First-principles data

compound & symmetry & system & functional & remark & result \\
\hline
alpha-Al2O3 & R-3c, #167 & rhenium-for-aluminum substitution (Re_{Al}), charge state +1, 3 unpaired electrons & PBEsol (partly with r2SCAN force constants) + T-matrix & not checked against measurements; the defect's scattering is probably a little low; a weak resonance can come from the cell's size; leaves out scattering by the defect's spin or reorientation & resonant frequency of phonon–defect scattering 4.0 THz \\
the reaction Rh(acac)(cod)(g) + 53/2 N2O(g) → Rh(s) + 13 CO2(g) + 7 H2(g) + 53/2 N2(g) + 5/2 H2O(g) & - & acac: acetylacetonate, cod: 1,5-cyclooctadiene & optB88-vdW//rev-vdW-DF2 & this method missed its lab check, putting depositions too far uphill & ΔE_elec of reaction -61.80 eV; Gibbs reaction energy at 200 °C, all gases at 1 bar each -79.05 eV; Gibbs reaction energy at 300 °C, all gases at 1 bar each -82.11 eV; Gibbs reaction energy at 400 °C, all gases at 1 bar each -85.24 eV \\
a-InGaZnO4 at a low density of 5.53 g/cm³ & - & In atom (bonded to 6 O; to 5 O without the defect; 2.68 Å from the defect) at interstitial H (charge +1; as a hydroxyl; nearest metals In at 2.6 Å, In at 2.6 Å, In at 2.7 Å, Ga at 2.8 Å and Ga at 2.8 Å) & HSE06 on r2SCAN geometries & such values missed their lab check, which had only other elements; a learned potential made the glass; includes a lasting rearrangement of the glass & C_Q(¹¹⁵In) -250 MHz \\
clean molybdenum (110) surface & - & reaction [C2H5O]* + Mo(NtBu)2(NMe2)2 → NMe2* + [C2H5O]Mo(NtBu)2(NMe2) (Mo(NtBu)2(NMe2)2 = bis(tert-butylimido)bis(dimethylamido)molybdenum) at a full inhibitor layer of ethanol (bound by EtOH → C2H5O* + ½ H2; 5.9 per nm²), less one molecule per cell,, 1.54 nm² supercell, gas pressure 10 Pa & transition-state theory on rev-vdW-DF2//r2SCAN+rVV10 & not checked against measurements; a lower path may exist; an unconfirmed saddle; the reference layer relaxed to a lower form; with estimated vibrations & log10 of the net turnover frequency in s⁻¹ at 150 °C, neglecting competing reactions -32.3; log10 of the net turnover frequency in s⁻¹ at 250 °C, neglecting competing reactions -27.4; log10 of the net turnover frequency in s⁻¹ at 350 °C, neglecting competing reactions -24.0 \\